Calculated properties

compound	space group	system	theory	remark	EA [eV]	lab value
Mo2S3Se	P21/m, No. 11	two-dimensional crystal, N = 2 layers	LDA	-	4.71	-
Li4C2PN3	Amm2, No. 38	(110)-oriented surface, 6.0-Å-thick slab	PBE	-	1.75	-
GeSi3	R3m, No. 160	(11-20)-oriented surface, 7.8 Å film with H-terminated surfaces	PBEsol	-	3.55	-
YB6	Pm-3m, No. 221	(111)-oriented surface, 4.7-Å-thick slab	r2SCAN	-	4.36	-
rock-salt SrS	Fm-3m, No. 225	(110)-oriented surface, 16.9-Å-thick slab	HSE06@PBE	-	1.66	-
BeZn2S2Te	Imm2, No. 44	(010)-oriented surface, 7.8-Å-thick slab	LAK	-	2.92	-
ZrO2	P42/nmc	(100) surface, 9.0 Å film	PBE	-	2.06	ZrO2 (phase not stated): electron affinity 2.5 eV
Sb2STe2	R3m, No. 160	two-dimensional crystal, N = 2 layers	PBE+D3(BJ)	doubtful	5.36	-